Simulation summary

crystal  space group  system  theory  remark  result
(100)-oriented B$_{5}$As$_{3}$Sb$_{2}$ surface  C2, monoclinic  thickness t = 7.8 Å  DFT (LDA)  -  EA 4.99 eV
MnV$_{2}$GeN  I4/mcm, tetragonal  -  DFT (r2SCAN)  -  near-Fermi-level density of states (DOS, window half-width ≈ 0.4 eV) 0.561 states/eV per atom; spin polarization near E$_{F}$ -26.64 %; largest atomic spin magnetic moment 3.140 μB
Sn3Ge2Si3  Pmm2  neutral Cu interstitial, 32-atom cell  DFT (r2SCAN)  -  calculated energy gap between occupied and unoccupied states 0.000 eV
Ag$_{2}$Ti$_{3}$  I4/mmm, tetragonal  Zn$_{\mathrm{Ag}}$ defect, on 1 of 18 sublattice sites  DFT (r2SCAN)  doubtful: the cells may differ in a second way, such as a distortion that only some of them made, so their differences needn't come from the stated change  near-Fermi-level density of states (DOS, window half-width ≈ 0.4 eV) 0.998 states/eV per atom
MgZr2In  I4/mmm  (100) surface, 8.7 Å film  hybrid DFT (HSE06)  -  near-Fermi-level density of states (DOS, window half-width ≈ 0.2 eV) 0.789 states/eV per atom
WTi$_{3}$Ge$_{4}$Si$_{4}$  P2, monoclinic  Hf$_{\mathrm{Ti}}$ defect (next to 6 Ge, 4 Si, 2 Ti and 2 W), on 1 of 6 sublattice sites  r2SCAN+SOC  -  near-Fermi-level density of states (DOS, window half-width ≈ 0.4 eV) 0.349 states/eV per atom
MoTiSiC$_{3}$  P3m1, trigonal  -  DFT (r2SCAN)  -  near-Fermi-level density of states (DOS, window half-width ≈ 0.4 eV) 0.229 states/eV per atom
Ti2NbSn  Ama2  neutral Sn-on-Ti antisite (site 2 of 2), 32-atom cell  r2SCAN-L  -  near-Fermi-level density of states (DOS, window half-width ≈ 0.4 eV) 1.179 states/eV per atom
(10$\bar{1}$0)-oriented InPdTi surface  P6$_{3}$/mmc, hexagonal  thickness t = 4.0 Å  PET-OMAD-S (machine-learned potential)  -  E$_{surf}$ 1.63 J m-2
GeSi$_{6}$C$_{6}$Sn  Cm, monoclinic  Sn$_{\mathrm{i}}^{0}$ defect, 28-atom cell, μ$_{i}$ = μ$_{i}$(pure element)  BEEF-vdW  doubtful: it includes the strain energy of another functional's geometry  E$_{form}$ 9.35 eV
Ti$_{8}$CO$_{4}$  P$\bar{4}$m2, tetragonal  v$_{\mathrm{Ti}}^{0}$ defect (next to 3 O), 26-atom cell, μ$_{i}$ = μ$_{i}$(pure element)  PET-OMat-S (machine-learned potential)  -  E$_{form}$ 1.66 eV
IrFeTi$_{2}$  Fm$\bar{3}$m, cubic  v$_{\mathrm{Ir}}^{0}$ defect, 32-atom simulation cell  PBEsol+DMFT  -  max. long-lived d moment (PM state) 0.959 μB; maximum equal-time d-shell moment 1.920 μB
(110)-oriented CrV surface  Imma, orthorhombic  thickness t = 7.0 Å  DFT (LDA)  -  vacuum work function 3.90 eV
LaRhSn2  Cmcm  (100) surface, 11.3 Å film  DFT (PBEsol)  -  vacuum work function 3.78 eV
(100)-oriented PdRbCsSe$_{2}$ surface  Imm2, orthorhombic  thickness t = 3.8 Å  hybrid DFT (HSE06)  -  calculated minimum direct band gap 1.333 eV
Ni5Al  P-62m  -  DFT (PBEsol)  -  E$_{f}$ -0.27 eV per atom
(110)-oriented IrFeRuSi surface  F$\bar{4}$3m, cubic  thickness t = 8.3 Å  r2SCAN+rVV10  -  magnetic moment per atom 1.06 Bohr magnetons per atom
Cu$_{2}$Sr$_{3}$O$_{5}$  Immm, orthorhombic  N$_{\mathrm{O}}$ defect (site 2 of 3), on 1 of 25 sublattice sites  DFT (PBEsol)  -  ΔE$_{sub}$ 4.56 eV
Ca3Hf2TiIr3Ga3  Imm2  -  DFT (PBEsol)  doubtful  orientationally averaged effective hole mass (harmonic average) 0.711 m0
La2RuPd  Fm-3m  neutral Ru-on-La antisite, 32-atom cell, from the pure elements  hybrid DFT (HSE06)  doubtful: it includes the strain energy of another functional's geometry  E$_{form}$ 2.91 eV
Rh2PdZn3  P4/mmm  neutral H interstitial, 24-atom cell, from the pure elements  hybrid DFT (HSE06)  doubtful: it includes the strain energy of another functional's geometry  E$_{form}$ 0.08 eV
ordered Ba0.5Ca0.5O  Pnma  (010)-oriented surface, film 7.3 angstroms in thickness  r2SCAN+rVV10  -  ionization potential 2.94 eV
ZrSe$_{2}$I$_{2}$  -  two-dimensional (2D) nanosheet  TASK  -  EA 4.08 eV
Ga$_{2}$BP$_{3}$  P3m1, trigonal  -  DFT (PBEsol)  -  orientationally averaged effective hole mass (harmonic average) 0.240 m0; VRH shear modulus G 65.13 GPa; Hill-averaged Young's modulus 160.6 GPa; single-crystal elastic constant C11 182.8 GPa; single-crystal elastic constant C12 53.88 GPa